{"formula": "InGaAlSb3", "sg": "Imm2", "case": "+0.5% uniaxial strain along [001]", "xc": "DFT-PBEsol", "V/N [Å³/atom]": 30.7}
{"formula": "SnSi4Ge5", "sg": "R3m", "xc": "PET-OMAD-S (machine-learned potential)", "minimum optical phonon frequency ω_min at the Γ point (imaginary modes negative) [cm-1]": 33.49}
{"formula": "Al3SbAs2", "sg": "Imm2", "xc": "DFT-PBEsol", "V/N [Å³/atom]": 24.8}
{"formula": "Hf3SiO8", "sg": "Immm", "case": "-1.5% biaxial strain in the (100) plane", "xc": "DFT (r2SCAN)", "calculated E_gap [eV]": 3.37}
{"formula": "Ga5BN4P2", "sg": "P3m1", "xc": "optB88-vdW", "density of states within about 0.4 eV of the Fermi energy [states/eV per atom]": 0.051}
{"formula": "Zr2TiSnTe8", "sg": "No. 10", "xc": "DFT (r2SCAN)", "remark": "doubtful: it includes the strain energy of another functional's geometry", "ΔH_f [eV per atom]": -0.74}
{"formula": "4H-carborundum", "sg": "No. 186", "case": "+0.8% uniaxial deformation along [1-100]", "xc": "PBE+D3", "calculated E_g (direct) [eV]": 3.385, "expt.": "unstrained SiC (cubic, F-43m): smallest direct gap 6.0 eV (300 K)"}
{"formula": "Na6BiSbO8", "sg": "No. 3", "case": "(100) plane strained biaxially by -4.5%, remaining dimensions unchanged", "xc": "DFT-PBEsol", "CBM effective mass [m_0]": 0.44}